DFT results

crystal	case	method	remark	energy change on moving the solute from a substitutional site in bulk Ir to the most stable segregation site [eV]
Ta at the fcc Ir Σ5 (210)[001] symmetric tilt GB	0.83 nm² per solute atom	r2SCAN meta-GGA	this method missed its lab check	-0.18